DFT results

Within r²SCAN+rVV10 on rev-vdW-DF2 geometries, an ordered monolayer of the carboxylic acid C12H25NO2 (R-COOH → RCOO* + H*, R = 11-aminoundecyl, H* on a surface anion) on pristine (10-10) face of GaN (remark: this kind of calculation missed its lab check) is found to have an energetically most favorable coverage on a per-molecule basis (out of 2.43, 3.04 and 4.06) of 3.04 molecules/nm². Within optB88-vdW on rev-vdW-DF2 geometries, an ordered monolayer of the amine C12H27N (R-NH2 → RNH2*, R = dodecyl) on bare Rh(111) (remark: this kind of calculation missed its lab check) is found to have an energetically most favorable coverage on a per-molecule basis (out of 4.02, 4.6 and 5.36) of 4.02 molecules/nm².